First-principles data

At the r²SCAN level, a (01-12) slab of Sr₉Sn₃O₂ (P-3m1, #164) shows a valence band maximum below the vacuum level of 1.97 eV.

At the r²SCAN level, a (10-14) slab of LuGa(BO₃)₂ (R-3, #148) shows a valence band maximum below the vacuum level of 7.04 eV.

At the r2SCAN+D4 level, the (001) surface of I-Cu2MoS4 (I-42m) shows a valence band maximum below the vacuum level of 5.93 eV.

According to r²SCAN, a (310) slab of Sr₃MgSi₂O₈ (C2/c, #15) has a valence band maximum below the vacuum level of 6.01 eV.